* m-HfO2, Sc-Cu pair (Sc_Hf–Cu_i), total magnetic moment 1 μB for q = +1 and 0 μB for q = 0: r2SCAN (remark: such values missed their lab check) relaxation energy (charge +1, from the geometry of charge 0) 1.52 eV, Huang Rhys factor (charge +1, from the geometry of charge 0) 60, effective phonon energy (charge +1, along the +1/0 configuration coordinate) 22 meV, relaxation energy (charge 0, from the geometry of charge +1) 1.25 eV, Huang Rhys factor (charge 0, from the geometry of charge +1) 54, effective phonon energy (charge 0, along the +1/0 configuration coordinate) 19 meV
* diamond cubic Si (Fd-3m), As on Si's site next to interstitial Si, net spin 0 μB at charge +1 and 1 μB at charge 0: DD-r2SCAN (remark: it has rearranged away from the named sites; such values missed their lab check) relaxation energy (charge +1, from the geometry of charge 0) 0.26 eV, relaxation energy (charge 0, from the geometry of charge +1) 0.34 eV